Simulation summary

Calculations on B2AsP (#8) with r2SCAN+D3(BJ) (remark: doubtful: it includes the strain energy of another functional's geometry) yield a mixing energy relative to BP and BAs in the P63mc structure of 15.98 meV atom⁻¹.